Calculated properties

Calculations on Ba4ICl7 in Pm with LDA yield a lattice constant a of 7.872 Å, a lattice constant b of 4.630 Å and a lattice constant c of 9.286 Å.
Calculations on wurtzite SiGe (10-10) in No. 186 (13.5 Å film, hydrogen-capped) with PBE yield an ionization energy of 4.33 eV.
Calculations on TaNbN2 (100) in No. 44 (8.9 Å film) with vdW-DF-C09 yield a density of states within about 0.2 eV of the Fermi level of 0.537 states/eV per atom.
With HSE06@PBE, we obtain for HgZnS2 in No. 156 a calculated smallest direct gap of 1.304 eV.